First-principles data

Compound; Space group; System; Functional; Result
Ni3Pd3Sn2; P2_1/m, #11; under +4.5% shear between [001] and [010]; DFT-r2SCAN; "density of states within about 0.4 eV of the Fermi level 0.658 states/eV per atom; energy relative to the unstrained cell 5.615 meV/atom; shear stress 2.695 GPa"
Ca2SnO4 (calcium orthostannate); Pbam, #55; (001) in-plane biaxial strain of +3%; rigid-ion Morse (force field); "energy relative to the unstrained cell 17.68 meV/atom; mean in-plane stress, positive in tension 6.869 GPa"
Sr2Rh4NiSn3; P-4m2, #115; -; DFT-r2SCAN; calculated band gap 0.00 eV
H-type lanthanum disilicate; -; -; DFT-PBEsol; calculated smallest direct gap 4.877 eV